ZnAu2Al [P4/mmm]
functional: SCAN+rVV10
density of states within about 0.2 eV of the Fermi level: 0.228 states/eV per atom
mean Fermi velocity: 12.48 10⁵ m/s

Ti2PdN [P63/mmc]
functional: DFT-PBEsol
remark: without LO-TO splitting
top optical phonon: 603 cm⁻¹

NiPt2Fe [P4/mmm]
functional: DFT (r2SCAN)
lowest optical phonon at the zone centre (negative if imaginary): 102.0 cm⁻¹

Mn2TaS6 [C2/m]
functional: r²SCAN+rVV10
density of states within about 0.4 eV of the Fermi level: 0.428 states/eV per atom
spin polarisation near the Fermi level: -23.85 %
largest spin moment on one atom: 2.825 μB

BiAsSe3 [R3m], at 3 GPa
functional: DFT (r2SCAN)
theoretical band gap: 0.38 eV

AuPdZr4 [P4/mmm]
functional: PBEsol+DMFT
largest lasting moment of a d shell in the paramagnet: 0.026 μB
largest instantaneous moment of a d shell: 0.786 μB
mass enhancement of the quasiparticles: 1.006

Cs2AgF5 [P4/mmm]
functional: hybrid DFT (HSE06)
energy of formation: -1.99 eV per atom

PbSnSr2Si [Pm], -2.4% biaxial strain in the (010) plane
functional: optB88-vdW
volume: 31.2 Å³ per atom

ZnInGaSe2STe [P1]
functional: DFT (r2SCAN)
lowest optical phonon at the zone centre (negative if imaginary): 65.69 cm⁻¹

ZrTe2 [R-3m], +0.5% biaxial strain in the (0001) plane
functional: rVV10
density of states within about 0.2 eV of the Fermi level: 0.295 states/eV per atom
mean Fermi velocity: 4.389 10⁵ m/s
energy relative to the unstrained cell: 0.281 meV/atom
mean in-plane stress, positive in tension: 0.332 GPa

La2Pd2PBiO2 [P4mm]
functional: DFT (r2SCAN)
energy of formation: -1.99 eV per atom

beta-TeO3, -3% biaxial strain in the (0001) plane
functional: DFT (r2SCAN)
energy relative to the unstrained cell: 11.70 meV/atom

Ag4Au [I4/m], at 2.5 GPa
functional: r²SCAN+SOC
volume: 16.9 Å³ per atom

ordered Ca0.25Sr0.75S [P4/mmm], +3% biaxial strain in the (100) plane, other dimensions held
functional: DFT (r2SCAN)
static permittivity: 13.6

Ca2MgNBi [P4/mmm]
functional: DFT (LDA)
lowest optical phonon at the zone centre (negative if imaginary): 89.91 cm⁻¹

V5Pd [Cmmm], -2.25% uniaxial strain along [001]
functional: SevenNet-l3i5 (machine-learned potential)
lowest optical phonon at the zone centre (negative if imaginary): -66.13 cm⁻¹

ZrTiZn [I4mm]
functional: WC
theoretical band gap: 0.00 eV

2H-WTe2 [P63/mmc]
functional: DFT (LDA)
volume: 24.2 Å³ per atom

SiSn [P3m1]
functional: DFT (r2SCAN)
volume: 27.2 Å³ per atom

NbHfWO6 [P1], on the lattice of WHfTiO6
functional: PBEsol+DMFT
largest lasting moment of a d shell in the paramagnet: 0.323 μB
largest instantaneous moment of a d shell: 1.450 μB
mass enhancement of the quasiparticles: 1.175

HfTi2CN2 [I4/mmm]
functional: DFT-PBEsol
bulk modulus: 276 GPa

SnCdLi2Se2Te2 [C2], on the lattice of Li2CdGeSe2Te2
functional: DFT (r2SCAN)
mean distance to the nearest neighbour: 2.548 Å
mean distance from the Sn site to its 4 nearest neighbours: 2.636 Å

In2AuPd [P-3m1]
functional: DFT (LDA)
theoretical band gap: 0.00 eV

Zr2CoSi2 [C2/m], +1.6% uniaxial strain along [010]
functional: DFT-PBEsol
lowest optical phonon at the zone centre (negative if imaginary): 120.6 cm⁻¹

Sn3TiS3Se5 [P3m1]
functional: PET-MAD-S 1.6+D3(BJ) (machine-learned potential)
remark: without LO-TO splitting
top optical phonon: 340 cm⁻¹

PbGa2CdAs4 [I-42m]
functional: PBE0-1/3
theoretical band gap: 1.20 eV

GaAlLi2I8 [C2], +0.75% uniaxial strain along [001]
functional: LAK
theoretical smallest direct gap: 3.337 eV

KAgCdSeS [P-1]
functional: SOGGA
volume: 26.2 Å³ per atom

ordered W0.5Mo0.5Ge2 [Cmmm]
functional: OFR2
volume: 14.9 Å³ per atom

Ag3TlTiS4 [P-43m]
functional: DFT-PBEsol
Poisson's ratio (Hill average): 0.420
longitudinal speed of sound in a polycrystal: 3.188 km/s
transverse speed of sound in a polycrystal: 1.182 km/s
elastic Debye temperature: 137.4 K

K2ZnGeCl6 [R3], +3% biaxial strain in the (10-10) plane, other dimensions held
functional: hybrid DFT (HSE06)
theoretical band gap: 4.86 eV

ScCdAsS [R3m]
functional: DFT (r2SCAN)
static permittivity: 11.2